Simulation summary

Compound & Space group & Case & Theory & net spin moment [μB/atom] \\
\hline
VAg3 & Pm-3m & on the lattice of VPd3 & DFT (PBEsol) & 0.84 \\
Sc3TiIn4 intermetallic & No. 139 & - & optB88-vdW & 0.19 \\